Simulation summary

TeSe2 [P21] by r²SCAN and r²SCAN+rVV10 (remark: signs depend on the cell's orientation) → electronic term of the EO tensor element r$_{22}$ 10.2 pm/V, electronic term of the EO tensor element r$_{32}$ -6.38 pm/V, electronic term of the EO tensor element r$_{12}$ 2.26 pm/V, electronic term of the EO tensor element r$_{52}$ 2.13 pm/V, electronic term of the EO tensor element r$_{61}$ 2.69 pm/V, electronic term of the EO tensor element r$_{41}$ 2.56 pm/V